First-principles data

Crystal	Space group	Case	Theory	Result
MoReCo2P2	Pmn21	-	LDA	density of states within about 0.4 eV of the Fermi level 0.747 states/eV per atom
As	P4/mmm	-	r2SCAN+D3(BJ)	density of states within about 0.4 eV of the Fermi level 0.341 states/eV per atom; energy relative to the Pm-3m structure -1.96 meV/atom
Cu3Se2Te	P3m1	+2% biaxial strain in the (0001) plane	LDA	density of states within about 0.4 eV of the Fermi level 0.348 states/eV per atom
Cr5B2Si	I4/mcm	-	WC	density of states within about 0.4 eV of the Fermi level 0.994 states/eV per atom
Ti7C3N4	I4mm	-	PBE	density of states within about 0.4 eV of the Fermi level 0.314 states/eV per atom
CuZnO2	P3m1	-	r2SCAN	density of states within about 0.4 eV of the Fermi level 0.421 states/eV per atom; spin polarisation near the Fermi level -73.99 %; largest spin moment on one atom 0.630 μB
V7WCN5	Amm2	strained +3.6% in shear between [100] and [010]	r2SCAN	density of states within about 0.4 eV of the Fermi level 0.471 states/eV per atom; energy relative to the unstrained cell 8.509 meV/atom; shear stress 7.588 GPa
ReMoTe4	Pm	-	PBE	density of states within about 0.4 eV of the Fermi level 0.484 states/eV per atom